Calculated properties

Task: estimate the r2SCAN result for rhombohedral In6AlAs5Sb2 in R3m, no. 160.
Answer: E_form -0.33 eV/atom

Q: What does MACE-MPA-0 (machine-learned potential) give for orthorhombic TaAs2PO10 in Fmmm, no. 69 (at p = 8 GPa)?
A: The volume is 9.9 A^3/atom.

Task: estimate the SevenNet-0 (machine-learned potential) result for hexagonal AuRhS2 in P63/mmc, no. 194.
Answer: Voigt–Reuss–Hill shear modulus 16.94 GPa, Hill-averaged Young's modulus 47.87 GPa, elastic tensor component C11 100.5 GPa, elastic tensor component C12 64.27 GPa, elastic tensor component C13 88.61 GPa and elastic tensor component C33 221.0 GPa

Q: What does PBEsol give for cotunnite HfO2 in Pnma, no. 62?
A: The direction-averaged hole mass m_h (harmonic mean) is 1.000 m_0.

Task: estimate the PBEsol result for IrRu8 in I4/mmm (on the lattice of IrCu8).
Answer: near-Fermi-level density of states (DOS, window half-width ≈ 0.2 eV) 0.840 states/eV per atom

Task: estimate the r2SCAN result for CsMnFeCl6 in P-31m.
Answer: density 2.738 g/cm³, average distance from each atom to its closest neighbor 2.552 Å, unit-cell edge length a 6.380 Å and unit-cell edge length c 15.70 Å

Q: What does PBEsol give for orthorhombic HfZr6In in Amm2, no. 38?
A: The volume is 21.9 A^3/atom.

Q: What does r2SCAN give for Y4Hf3Zr3O18 in Cm?
A: The density is 6.129 g/cm³, the average distance from each atom to its closest neighbor is 2.089 Å, the unit-cell edge length a is 16.76 Å, the unit-cell parameter b is 5.849 Å, the unit-cell edge length c is 9.948 Å and the β (conventional cell) is 126.2 °.

Q: What does HSE06 give for Fe2NiSn in P4/mmm?
A: The elastic tensor component C13 is 78.38 GPa, the elastic tensor component C33 is 201.0 GPa, the elastic tensor component C44 is 72.55 GPa, the maximum local spin moment is 3.234 Bohr magnetons and the ν_VRH is 0.294.

Task: estimate the LDA result for monoclinic C2H6Hg2O6S2 in C2/c, no. 15 (at p = 1.5 GPa) (remark: doubtful).
Answer: direction-averaged hole mass m_h (harmonic mean) 1.127 m_0

Task: estimate the r2SCAN+D4 result for C4N5S3 in P-1 (-2% uniaxial strain along [010]).
Answer: near-Fermi-level density of states (DOS, window half-width ≈ 0.4 eV) 0.184 states/eV per atom, ΔE vs. the undeformed cell 0.460 meV atom⁻¹ and uniaxial stress (tension positive) -0.486 GPa

Task: estimate the HSE06+D3 result for triclinic C3H5NS2 in P-1, no. 2 (at p = 4.5 GPa).
Answer: electron band mass 2.02 m_0

Task: estimate the r2SCAN result for Al3N2As in I-4m2 (+1.5% biaxial strain in the (001) plane).
Answer: computed E_gap 0.22 eV

Q: What does r2SCAN+rVV10 give for orthorhombic Pt10PbSi in Pmmm, no. 47?
A: The near-Fermi-level density of states (DOS, window half-width ≈ 0.4 eV) is 0.730 states/eV per atom.

Q: What does LDA give for trigonal HfTaVN3 in P3m1, no. 156?
A: The near-Fermi-level density of states (DOS, window half-width ≈ 0.2 eV) is 0.592 states/eV per atom.

Task: estimate the r2SCAN+D3(BJ) result for C16H6N4O4 in P21 (remark: without LO-TO splitting).
Answer: highest-frequency Γ mode without LO–TO splitting 3267 1/cm

Task: estimate the HSE12 result for ZrVNi2Si4 in P4mm.
Answer: computed E_gap 0.00 eV

Task: estimate the SCAN result for hexagonal Sc6RuSe2 in P-62m, no. 189 (at the lattice parameters of Sc6RuTe2).
Answer: near-Fermi-level density of states (DOS, window half-width ≈ 0.2 eV) 1.008 states/eV per atom

Q: What does LDA give for rhombohedral ordered Hg0.25Zn0.75S0.25Te0.75 in R3m, no. 160 (remark: doubtful: it includes the strain energy of another functional's geometry)?
A: The E_form is -0.28 eV/atom.

Q: What does DD-RSH-CAM give for trigonal BaVSbO6 in P312, no. 149 (at the lattice parameters of BaTaSbO6)?
A: The computed direct gap E_g,dir is 4.091 eV and the median of the energy distribution of optical transitions is 8.870 eV.

Task: estimate the r2SCAN+rVV10 result for Ru2As3P in Pm.
Answer: photon energy at which the absorption coefficient reaches 10 μm⁻¹ 1.408 eV, power reflection coefficient at 589 nm 44.50 %, refractive index n (λ = 589 nm) 4.737, extinction coefficient at 589 nm 1.107, refractive index n (λ = 193 nm) 1.539 and extinction coefficient at 193 nm 3.077

Task: estimate the r2SCAN result for trigonal HfNb3C2P2 in P3m1, no. 156.
Answer: volume 14.0 A^3/atom

Task: estimate the HSE12s result for hexagonal Ag5Si in P-62m, no. 189.
Answer: computed E_gap 0.00 eV

Q: What does GLLB-SC give for trigonal ordered Mg0.5Zn0.5S0.875Se0.125 in P3m1, no. 156?
A: The electron band mass is 0.24 m_0.

Task: estimate the r2SCAN result for trigonal AgAu2CuIn2 in P3m1, no. 156.
Answer: unit-cell edge length a 4.689 Å, unit-cell edge length c 5.679 Å, density 12.21 g/cm³ and average distance from each atom to its closest neighbor 2.774 Å

Task: estimate the PBEsol result for cubic Cs2AgRhCl6 in Fm-3m, no. 225 (at the lattice parameters of Rb2AgRhCl6).
Answer: direction-averaged hole mass m_h (harmonic mean) 2.674 m_0

Task: estimate the ωB97X result for trigonal BaTiAs2O8 in P-3, no. 147.
Answer: computed direct gap E_g,dir 10.04 eV

Task: estimate the HSE06 result for C15 PuNi2.
Answer: near-Fermi-level density of states (DOS, window half-width ≈ 0.2 eV) 0.632 states/eV per atom, spin polarisation near the Fermi level 66.26 % and maximum local spin moment 4.952 Bohr magnetons

Task: estimate the PBEsol result for trigonal MgZn5S3Te3 in P3m1, no. 156 (remark: doubtful: the gap is so narrow that the bands may be crossed or inverted).
Answer: computed E_gap 0.11 eV

Q: What does PBEsol+DMFT give for orthorhombic VMnIrRh in Pmmm, no. 47 ((001)-plane biaxial strain: +4.5%)?
A: The largest paramagnetic-state d-shell local moment at long times is 2.049 Bohr magnetons and the largest instantaneous d-electron local moment is 2.788 Bohr magnetons.

Task: estimate the MACE-MPA-0 (machine-learned potential) result for L12 Fe3Ga in Pm-3m (+1.5% uniaxial strain along [111], other dimensions held).
Answer: ΔE vs. the undeformed cell 2.219 meV atom⁻¹ and uniaxial stress (tension positive) 3.797 GPa

Q: What does SOGGA give for monoclinic Ca2GeS3 in C2/c, no. 15?
A: The computed E_gap is 2.05 eV.